Q: What does SOGGA give for Co10 Cu1 Ni1 (P3m1)?
A: The density of electronic states g(E) within roughly 0.4 eV on either side of the Fermi level is 0.948 states/eV per atom, the spin polarisation of the electronic states near the Fermi level is -52.16 % and the largest atomic spin magnetic moment is 1.640 μ_B.